Calculated properties

Calculations on a carbon-on-nitrogen substitution (CN) in In2NAs (R3m) (under -2% of biaxial strain in the (0001) plane (on the ordered crystal's own axes), 1 in 7) with DFT (PBE) yield a density of states within about 0.4 eV of the Fermi level of 0.190 states/eV per atom. Calculations on a neutral Si interstitial in TaSiC2 (P63mc) (32-atom cell) with DFT (PBEsol) yield a density of states within about 0.4 eV of the Fermi level of 0.319 states/eV per atom. Calculations on Hf substituting for Zr in ZrNb2 (Fd-3m) (25% Hf) with DFT-LDA yield a density of states within about 0.4 eV of the Fermi level of 1.522 states/eV per atom. Calculations on Ti4PtNi3Si4 (Pm) with r2SCAN meta-GGA yield a density of states within about 0.4 eV of the Fermi level of 0.455 states/eV per atom. With revPBE, we obtain for tantalum (Ta) (Im-3m) a density of states within about 0.4 eV of the Fermi level of 1.281 states/eV per atom. Calculations on Hf4ZrTi2IrSi8 (Pm) with r2SCAN meta-GGA yield a density of states within about 0.4 eV of the Fermi level of 0.401 states/eV per atom. With rev-vdW-DF2, we obtain for WTaS2Se2 (P-6m2) a density of states within about 0.4 eV of the Fermi level of 0.359 states/eV per atom. With DFT-LDA, we obtain for a carbon-on-nitrogen substitution (CN) in InAlNSb (R3m) (1 in 7) (remark: doubtful) a density of states within about 0.4 eV of the Fermi level of 0.229 states/eV per atom.